First-principles data

Crystal & System & Method & Nearest-neighbour H_ads–Ru_surf distance [Å] \\
\hline
atomic H adsorbed on Ru(0001) precovered with 1.3 dmpd per nm² & 1.59 nm² cell, dmpd: 2,4-dimethylpentadienyl & rev-vdW-DF2 & 1.89 \\